orthorhombic CuZr2Ge4 (No. 63), relaxed using the r2SCAN functional, c the shortest axis and b the longest by r2SCAN + spin-orbit coupling -> a-axis ρ₀λ figure of merit in the constant-mean-free-path approximation 17.5 ×10⁻¹⁶ Ω m², product of bulk resistivity and electron mean free path for current along b, with constant mean free path 49.0 ×10⁻¹⁶ Ω m², ρλ along the c axis at constant λ 19.7 ×10⁻¹⁶ Ω m², ratio λ/⟨σ⟩ of mean free path to direction-averaged conductivity (constant λ) 23.4 ×10⁻¹⁶ Ω m²